First-principles data

1. amorphous indium-zinc oxide (1:1 In:Zn), O atom (bonded to 1 In and 3 Zn; 3.66 Å from the defect) at interstitial H (charge +1; as a hydroxyl; nearest metals Zn at 2.4 Å, In at 2.5 Å, Zn at 2.6 Å, In at 2.6 Å and In at 2.7 Å): HSE06 on r2SCAN geometries (remark: such values missed their lab check; a learned potential made the glass; the sign means little, as η is near 1) quadrupole coupling C_Q of ¹⁷O -2.04 MHz
2. initially clean Si(100)-p(2×2) with buckled dimers after adsorption of 13.5 H atoms per nm², removal of one surface atom as SiH2(g), 1.18 nm² surface cell: HSE06//r2SCAN+rVV10 (remark: not checked against measurements; a rebuilt layer, which a real surface needn't reach; an upper bound) removal energy (at the easiest site found, with any ligands taken from the surface) 2.61 eV
3. Hf0.5Zr0.5O2:Y (Pca2₁, 6.25% cation-site substitution, 1.56% of O sites vacant for charge balance), single-domain (111) epitaxial film at 0% in-plane biaxial strain, single Hf15Zr15Y2O63 SQS, 1 ∥ long axis, 3 ∥ polarization defined relative to the fluorite phase: DFT (PBEsol) (remark: not checked against measurements) elastic constant C11 361 GPa, elastic constant C22 372 GPa, elastic constant C33 369 GPa, elastic constant C23 126 GPa, elastic constant C13 116 GPa, elastic constant C12 147 GPa
4. 180° ferroelectric domain wall lying in the (21-30) plane of wurtzite CdSe, IDB* with kinks 2.5 u.c. apart, migration step = shift of the existing kinks: HSE06 on r2SCAN+rVV10 geometries (remark: not checked against measurements) wall energy 99.4 mJ/m², barrier for the whole wall to move one step 60.4 mJ/m²